formula & symmetry & method & unscreened plasma energy of free electrons [eV] & least unscreened plasma energy over polarisations [eV] & lowest plasmon [eV] & sunlight absorbed by an opaque piece [%] & daylight through a 10 nm film [%] & width of hyperbolic range [eV] \\
\hline
PdSmP & #194 & r²SCAN & 2.81 & 1.74 & 15.26 & 55 & 28 & 0.23 \\